Simulation summary

When SnGe2O6 (#5) is calculated with MACE-MPA-0 (machine-learned potential), the cell volume per atom is 15.7 Å³ per atom.

When PbCd2SSe2 (#44) is calculated with PET-OMat-S (machine-learned potential), the cell volume per atom is 31.9 Å³ per atom.